Simulation summary

wurtzite Ga0.75Sc0.25N doped with 8.33% Gd on the cation sites, unstressed, disorder represented by a single Ga32Sc12Gd4N48 quasirandom cell by DFT-r2SCAN (remark: the same calculation in r2SCAN+rVV10 missed its lab check) -> ε∞ (E ⊥ c) 5.88, electronic contribution-only relative permittivity ε_∞,33, 3 ∥ c 6.00
wurtzite GaN doped with 8.33% Y on the cation sites, unstressed, disorder represented by a single Ga44Y4N48 quasirandom cell by DFT (LDA) (remark: the same calculation in r2SCAN+rVV10 missed its lab check) -> ε∞ (E ⊥ c) 5.90, electronic contribution-only relative permittivity ε_∞,33, 3 ∥ c 6.05
wurtzite ZnO doped with 33.3% Cd on the cation sites, unstressed, disorder represented by a single Zn32Cd16O48 quasirandom cell by r2SCAN+rVV10 (remark: this method missed its lab check) -> ε∞ (E ⊥ c) 5.33, electronic contribution-only relative permittivity ε_∞,33, 3 ∥ c 5.30
wurtzite Al0.75Sc0.25N doped with 8.33% La on the cation sites, (0001) film, in-plane biaxial strain -2%, a single quasi-random Al32Sc12La4N48 configuration by DFT-PBEsol (remark: the same calculation in r2SCAN+rVV10 missed its lab check) -> ε∞ (E ⊥ c) 5.78, electronic contribution-only relative permittivity ε_∞,33, 3 ∥ c 5.95
Mg and Si co-doped wurtzite Al0.75Sc0.25N (4.17% and 4.17% of cation sites, respectively), unstressed, disorder represented by a single Al32Sc12Si2Mg2N48 quasirandom cell by DFT-PBEsol (remark: the same calculation in r2SCAN+rVV10 missed its lab check) -> ε∞ (E ⊥ c) 5.21, electronic contribution-only relative permittivity ε_∞,33, 3 ∥ c 5.49
wurtzite AlN doped with 16.7% Y on the cation sites, (0001) film, in-plane biaxial strain -1%, a single quasi-random Al40Y8N48 configuration by DFT-r2SCAN (remark: the same calculation in r2SCAN+rVV10 missed its lab check) -> ε∞ (E ⊥ c) 4.69, electronic contribution-only relative permittivity ε_∞,33, 3 ∥ c 4.84
wurtzite AlN with O on 6.25% of the anion sites and compensating vacancies on 2.08% of the cation sites, (0001) film at +2% biaxial strain, Al47N45O3 cell by DFT (LDA) (remark: the same calculation in r2SCAN+rVV10 missed its lab check) -> ε∞ (E ⊥ c) 4.39, electronic contribution-only relative permittivity ε_∞,33, 3 ∥ c 4.56
wurtzite Zn0.67Mg0.33O with Se on 8.33% of the anion sites, stress-free, one quasi-random Zn32Mg16O44Se4 cell by DFT-PBEsol (remark: the same calculation in r2SCAN+rVV10 missed its lab check) -> ε∞ (E ⊥ c) 4.50, electronic contribution-only relative permittivity ε_∞,33, 3 ∥ c 4.67
wurtzite AlN with a La cation site fraction of 16.7% and every dopant column along c fully occupied, Al40La8N48 cell at its equilibrium lattice parameters by r2SCAN+rVV10 (remark: this method missed its lab check) -> ε∞ (E ⊥ c) 5.13, electronic contribution-only relative permittivity ε_∞,33, 3 ∥ c 5.07
wurtzite GaN doped with 20.8% B on the cation sites, unstressed, disorder represented by a single Ga38B10N48 quasirandom cell by DFT (LDA) (remark: the same calculation in r2SCAN+rVV10 missed its lab check) -> ε∞ (E ⊥ c) 5.58, electronic contribution-only relative permittivity ε_∞,33, 3 ∥ c 5.87
Ga and Lu co-doped wurtzite AlN (8.33% and 8.33% of cation sites, respectively), unstressed, disorder represented by a single Al40Ga4Lu4N48 quasirandom cell by DFT-r2SCAN (remark: the same calculation in r2SCAN+rVV10 missed its lab check) -> ε∞ (E ⊥ c) 4.51, electronic contribution-only relative permittivity ε_∞,33, 3 ∥ c 4.67
Ca and Si co-doped wurtzite GaN (12.5% and 12.5% of cation sites, respectively), unstressed, disorder represented by a single Ga36Ca6Si6N48 quasirandom cell by r2SCAN+rVV10 (remark: this method missed its lab check) -> ε∞ (E ⊥ c) 5.37, electronic contribution-only relative permittivity ε_∞,33, 3 ∥ c 5.46
wurtzite AlN with Ca on 12.5% of the cation sites and Sn on 12.5% of the cation sites, stress-free, one quasi-random Al36Ca6Sn6N48 cell by r2SCAN+rVV10 (remark: this method missed its lab check) -> ε∞ (E ⊥ c) 4.76, electronic contribution-only relative permittivity ε_∞,33, 3 ∥ c 4.95
wurtzite GaN with O on 6.25% of the anion sites and compensating vacancies on 2.08% of the cation sites, stress-free, Ga47N45O3 cell by DFT-HSE06 (remark: the same calculation in r2SCAN+rVV10 missed its lab check) -> ε∞ (E ⊥ c) 4.95, electronic contribution-only relative permittivity ε_∞,33, 3 ∥ c 5.07
wurtzite GaN with Sc on 41.7% of the cation sites, (0001) film at +3% biaxial strain, one quasi-random Ga28Sc20N48 cell by DFT-PBEsol (remark: the same calculation in r2SCAN+rVV10 missed its lab check) -> ε∞ (E ⊥ c) 6.52, electronic contribution-only relative permittivity ε_∞,33, 3 ∥ c 6.82
wurtzite GaN doped with 33.3% Sc on the cation sites, (0001) film, in-plane biaxial strain -1%, a single quasi-random Ga32Sc16N48 configuration by DFT (LDA) (remark: the same calculation in r2SCAN+rVV10 missed its lab check) -> ε∞ (E ⊥ c) 6.12, electronic contribution-only relative permittivity ε_∞,33, 3 ∥ c 6.33
wurtzite GaN doped with 6.25% B on the cation sites, unstressed, disorder represented by a single Ga45B3N48 quasirandom cell by DFT (LDA) (remark: the same calculation in r2SCAN+rVV10 missed its lab check) -> ε∞ (E ⊥ c) 5.64, electronic contribution-only relative permittivity ε_∞,33, 3 ∥ c 5.82
Mg and Zr co-doped wurtzite AlN (8.33% and 8.33% of cation sites, respectively), (0001) film, in-plane biaxial strain +1%, a single quasi-random Al40Mg4Zr4N48 configuration by DFT (LDA) (remark: the same calculation in r2SCAN+rVV10 missed its lab check) -> ε∞ (E ⊥ c) 4.92, electronic contribution-only relative permittivity ε_∞,33, 3 ∥ c 5.20
Li and Y co-doped wurtzite ZnO (4.17% and 4.17% of cation sites, respectively), unstressed, disorder represented by a single Zn44Li2Y2O48 quasirandom cell by DFT-HSE06 (remark: the same calculation in r2SCAN+rVV10 missed its lab check) -> ε∞ (E ⊥ c) 3.67, electronic contribution-only relative permittivity ε_∞,33, 3 ∥ c 3.72
Na and Al co-doped wurtzite ZnO (16.7% and 16.7% of cation sites, respectively), unstressed, disorder represented by a single Zn32Na8Al8O48 quasirandom cell by DFT-r2SCAN (remark: the same calculation in r2SCAN+rVV10 missed its lab check) -> ε∞ (E ⊥ c) 3.68, electronic contribution-only relative permittivity ε_∞,33, 3 ∥ c 3.76
Li and P co-doped wurtzite AlN (4.17% and 4.17% of cation sites, respectively), unstressed, disorder represented by a single Al44Li2P2N48 quasirandom cell by DFT-PBEsol (remark: the same calculation in r2SCAN+rVV10 missed its lab check) -> ε∞ (E ⊥ c) 4.58, electronic contribution-only relative permittivity ε_∞,33, 3 ∥ c 4.81
wurtzite AlN doped with 4.17% Gd on the cation sites, unstressed, disorder represented by a single Al46Gd2N48 quasirandom cell by r2SCAN+rVV10 (remark: this method missed its lab check) -> ε∞ (E ⊥ c) 4.37, electronic contribution-only relative permittivity ε_∞,33, 3 ∥ c 4.53
Li and In co-doped wurtzite ZnO (16.7% and 16.7% of cation sites, respectively), unstressed, disorder represented by a single Zn32Li8In8O48 quasirandom cell by r2SCAN+rVV10 (remark: this method missed its lab check) -> ε∞ (E ⊥ c) 4.47, electronic contribution-only relative permittivity ε_∞,33, 3 ∥ c 4.58
wurtzite AlN with Ca on 8.33% of the cation sites and O on 8.33% of the anion sites, stress-free, one quasi-random Al44Ca4N44O4 cell by DFT-PBEsol (remark: the same calculation in r2SCAN+rVV10 missed its lab check) -> ε∞ (E ⊥ c) 4.56, electronic contribution-only relative permittivity ε_∞,33, 3 ∥ c 4.77